orthorhombic NiCoFe2 [Pmmm] | GGA-PBEsol | formation enthalpy 0.00 eV per atom
orthorhombic chromium monoboride | PET-OMat-S (machine-learned potential) | formation enthalpy -0.53 eV per atom [experiment: formation enthalpy = -75.4 kJ/mol, or -0.391 eV/atom (orthorhombic)]
orthorhombic Nb2SeS [Pmm2], 1 + 1 superlattice | RPA@r2SCAN | formation enthalpy -0.93 eV per atom
Ta2Rh2Cu2Ni3Pt3 [R3m], 2 + 2 superlattice | r2SCAN+rVV10 (remark: doubtful: it includes the strain energy of another functional's geometry) | formation enthalpy -0.15 eV per atom
CdHgS2 [R-3m] | SCAN+rVV10 | formation enthalpy -0.36 eV per atom
orthorhombic Ir7Ni2CoFe2 [Cmmm], 1 + 1 superlattice | BEEF-vdW (remark: doubtful: it includes the strain energy of another functional's geometry) | formation enthalpy 0.02 eV per atom
monoclinic Al2Pd2Ca2SiGe [Pm], 1 + 1 superlattice | GGA-PBEsol | formation enthalpy -0.62 eV per atom
FeB-type titanium monosilicide | optB86b-vdW (remark: doubtful: it includes the strain energy of another functional's geometry) | formation enthalpy -0.77 eV per atom [experiment: formation enthalpy = -39.2 kcal/mol (298 K)]
tetragonal ReNdGe [P4/nmm] | PET-OMat-S (machine-learned potential) | formation enthalpy -0.32 eV per atom
monoclinic MoVB3 [C2/m], 2 + 2 superlattice | HSE | formation enthalpy -0.66 eV per atom
monoclinic CdZnHg2S4 [Cm], 1 + 1 superlattice | HSE | formation enthalpy -0.52 eV per atom
tetragonal NiPdGe [P4/nmm] | LAK (remark: doubtful: it includes the strain energy of another functional's geometry) | formation enthalpy -0.34 eV per atom